Calculated properties

* In2Te [Cm]: HSE calculated band gap 0.00 eV
* ScTaO4 [Pnc2]: HSE calculated band gap 5.22 eV
* In4B3P7 [Imm2], at 12 GPa: HSE calculated band gap 0.75 eV
* Li2YScTe4 [P-1]: EV93 calculated band gap 0.40 eV